First-principles data

BaAg2Al3 (space group P6/mmm), (21-30) surface by DFT-r2SCAN → surface formation energy 0.84 J/m²
Ag2Al2TeS3 (space group C2), (001) surface by HSE06, as a correction to r²SCAN+rVV10 (remark: from the mean of two faces 0.4 eV apart) → HSE06-calculated ionization energy (IE) 6.41 eV, EA (HSE06) 3.79 eV
tetragonal Ta₃W₂Sb (space group P4/nmm, No. 129) by r²SCAN+rVV10 → rigidity modulus 41 GPa, modulus of elasticity in tension 110 GPa
orthorhombic CaNb₂O₄ (space group Pbcm, No. 57) by DFT-r2SCAN → total magnetic moment per atom 0.00 μB/atom